First-principles data

Q: What does HSE06 hybrid DFT give for a Ni-for-Al substitution (Ni_Al) in ordered In0.25Al0.75As (P-43m) (atomically ordered alloy)?
A: The distance from the Ni atom to its nearest neighbour, As (charge 0) is 2.40 Å, the displacement of the Ni atom from the lattice site (charge 0) is 0.01 Å, the distance from the Ni atom to its nearest neighbour, As (charge -1) is 2.41 Å, the displacement of the Ni atom from the lattice site (charge -1) is 0.13 Å, the distance from the Ni atom to its nearest neighbour, As (charge -2) is 2.39 Å and the displacement of the Ni atom from the lattice site (charge -2) is 0.00 Å.